Calculated properties

formula; symmetry; theory; bulk modulus [GPa]
Hf2Nb3S2; I4/mmm; DFT-r2SCAN; 95
Re3OsN; Pmm2, No. 25; DFT-r2SCAN; 418
Ni5Fe6TiO16; P2/m, No. 10; DFT-r2SCAN; 199
Ba2Zn4Mn2As2Te5; I-4m2, No. 119; r²SCAN+rVV10; 48
ordered LiIn0.5Al0.5Te2; Pc, No. 7; r²SCAN+rVV10; 29
Al3O4(OH); Cc; DFT-r2SCAN; 226
Mn4CoSiB2; I4/mcm, No. 140; DFT-r2SCAN; 154
Fe2ScIrO6; P-3m1, No. 164; DFT-r2SCAN; 204
Ba2Sb2O5; Pnma, No. 62; DFT-r2SCAN; 41
Ca2YSe; P4/nmm; DFT-r2SCAN; 30
Ti2RuO6; Cmmm, No. 65; r²SCAN+U; 241
Sr2Ni15Cu2; R-3m, No. 166; DFT-r2SCAN; 139
HfTe2; Fd-3m, No. 227; r²SCAN+rVV10; 36
CsMnBr3; P63/mmc, No. 194; r²SCAN+U+rVV10; 18
TaMn2Fe6; Imm2; DFT-r2SCAN; 152
YFe2B2; I4/mmm, No. 139; DFT-r2SCAN; 140